Calculated properties

crystal, symmetry, case, method, remark, result
intermetallic NiAl, -, "(11-20) film, about 8 Å thick ({110} on the underlying cubic axes), with Sn for the outermost Al", PBEsol, -, mean density of states in a window of roughly ±0.2 eV centred on EF 0.733 states/eV per atom
CaMnO3, Pnma, "(100) surface, 10.6 Å film", PBEsol, not the ground state, conduction band minimum below the vacuum level 5.14 eV
indium gallium aluminum arsenide (InGaAlAs3), "P63mc, hexagonal", -, PBEsol, doubtful: the gap is so narrow that the bands may be crossed or inverted, calculated lowest direct bandgap 0.115 eV
Li2TaNbO6, R3, -, HSE06@PBE, -, calculated electronic band gap 5.46 eV
zinc-blende GeC, -, -, PBE, -, volume per atom 12.3 Å³/atom
TiTaGeSi3, "C2, monoclinic", -, AM05, -, mean density of states in a window of roughly ±0.2 eV centred on EF 0.257 states/eV per atom
barium strontium sulfide (BaSr3S4), "Pm-3m, cubic", -, PBE, -, compression modulus 47 GPa
Ga4GeS8, "C2/m, monoclinic", "arsenic substitutional on sulfur (next to 2 Ga and 1 Ge), 1 in 24", r²SCAN, -, total spin moment per cell 1 Bohr magnetons; largest on-site spin moment 0.328 Bohr magnetons
intermetallic CaAu2Cd, "Fm-3m, cubic", "silver substitutional on gold, 1 in 16", PBEsol, -, substitution energy 0.53 eV
strontium rhodium germanide (SrRh2Ge2), "I4/mmm, tetragonal", -, r²SCAN, -, mean density of states in a window of roughly ±0.2 eV centred on EF 0.293 states/eV per atom
titanium selenide (TiSe), "Pnma, orthorhombic", "neutral antisite titanium on the selenium sublattice, 32-atom cell", PBEsol, -, mean density of states in a window of roughly ±0.4 eV centred on EF 0.749 states/eV per atom
MnP-type NiSi, "Pnma, orthorhombic", "(0 0 1) face, 8.3 Å film", PBEsol, -, mean nearest-neighbor separation 2.256 Å; height difference between the highest and lowest nuclei in the film 6.907 Å; minimum nearest-neighbour distance 2.223 Å
B2SbAs, "R3m, rhombohedral", "silicon substitutional on boron (next to 3 As and 1 Sb), 1 in 16", r²SCAN, -, length of lattice vector a 3.601 Å; length of lattice vector c 35.01 Å; avg. dopant–NN distance (4 neighbors) 2.392 Å; change in average atomic volume 2.699 %
intermetallic NiFe, "Pmma, orthorhombic", "(0 0 1) face, 8.6 Å film", r²SCAN, -, work function Φ 4.60 eV
hafnium nickel silicide (HfNiSi2), "Pmn21, orthorhombic", "(1 0 0) face, 5.7 Å film", r²SCAN, -, work function Φ 4.28 eV
intermetallic IrPd2, "Cmmm, orthorhombic", -, PET-OMat-S (machine-learned potential), -, volume per atom 15.0 Å³/atom